Simulation summary

Q: What does hybrid DFT (HSE06) give for a regular Si-Si bond with added H and Cl near the interface of Si4O5N2 on Si(001) (1.0 Å into the Si from interface 1) (remark: one site in one model; the defect moves or rebonds away from this site; not checked against measurements)?
A: The binding energy (positive if bound) w.r.t. free H and Cl atoms, total charge 0 before and after is 4.64 eV, the binding energy (positive if bound) relative to a free H atom and a free Cl atom (Fermi level at the VBM of Si) is 4.64 eV, the binding energy (positive if bound) relative to a free H atom and a free Cl atom (Fermi level at mid-gap of Si) is 4.64 eV and the binding energy (positive if bound) relative to a free H atom and a free Cl atom (Fermi level at the CBM of Si) is 4.64 eV.